{"formula": "(010) La6PS5 surface", "sg": "No. 12", "case": "film thickness 6.2 Å", "xc": "HSE06", "theoretical band gap [eV]": 0.00}
{"formula": "YLu3Zn4P4O4", "sg": "Pm", "xc": "HSE06", "theoretical band gap [eV]": 1.85}
{"formula": "(11-20) PtNi2Si3 surface", "sg": "No. 160", "case": "film thickness 5.6 Å", "xc": "MS0", "theoretical band gap [eV]": 0.00}
{"formula": "Ti4Nb4Rh", "sg": "No. 139", "xc": "HISS", "theoretical band gap [eV]": 0.00}